First-principles data

1. PbSn₂Mg₂Te₅ (lead tin magnesium telluride) (I4mm): r2SCAN volume 30.8 Å³ per atom
2. RbCuMnTe2 (I-4m2), +2.4% uniaxial strain along [001]: SCAN+rVV10 volume 28.6 Å³ per atom
3. CuS2F (C2221): SevenNet-0 (machine-learned potential) volume 15.4 Å³ per atom
4. ordered AlTe₀.₅Se₀.₅ (P6₃mc): r²SCAN+D3(BJ) volume 28.0 Å³ per atom